Simulation summary

Compound; Symmetry; System; Theory; Remark; Binding energy of interstitial C to the vacancy (positive if they attract, without zero-point energy) [eV]; Binding energy of interstitial C to the vacancy (positive if they attract, with zero-point energy from r2SCAN) [eV]
niobium nitride (NbN); P-6m2, hexagonal; C trapped at a vacancy of Nb, C next to 1 N, host N displaced off the lattice sites; PBEsol on rescaled r²SCAN geometries; not checked against measurements; 2.13; 2.14